Calculated properties

| compound | symmetry | system | functional | computed E_g^dir [eV] | experiment |
|---|---|---|---|---|---|
| In2SeS | R3m | two-dimensional crystal, 3 layers | HSE06@PBE | 1.584 | - |
| Cd2HgS2Se | P3m1 | - | RPBE | 0.455 | - |
| 3R-WS2 | R3m | - | PBE+D3(BJ) | 1.920 | smallest direct gap 2.06 eV (3R, 77 K, A exciton transition energy, exciton binding not added) |
| SnGeSe2 | Pmc21 | two-dimensional crystal, 4 layers | DFT-LDA | 0.335 | - |